First-principles data

crystal, functional, remark, "segregation energy from the Mo lattice interior, most stable bulk site as reference (negative = stable segregation) [eV]"
diffusive transport of boron along the Σ3[11̄0](111) symmetric tilt GB in molybdenum (bcc), DFT (r2SCAN), this method missed its lab check, -2.84